Computed values

formula  symmetry  system  theory  result
LaY2In6  P6/mmm  neutral Y-on-In antisite, 27-atom cell  HSE  density of states within about 0.4 eV of the Fermi level 0.355 states/eV per atom
CsMgH₃  #166  O-for-H substitution (OH) (site 1 of 2), 11.1% O doping  DD-r²SCANH  calculated widest gap near the Fermi level 3.059 eV; calculated gap between filled and empty levels 1.236 eV; net spin moment of the cell 1 μB; largest spin moment on one atom 0.694 μB